{"compound": "bare (111) face of copper", "system": "full inhibitor layer of butanethiol (bound by BuSH → C4H9S* + ½ H2), 1.48 nm² cell, 6.1 molecules per nm²", "method": "r2SCAN+rVV10", "mean sulfur-copper bond length to the surface [Å]": 2.31, "mean net Bader charge of the largest adsorbed fragment per molecule [e]": -0.42, "change in the cell's dipole moment from the uninhibited surface (positive if its positive end points outward) [e Å]": 1.61}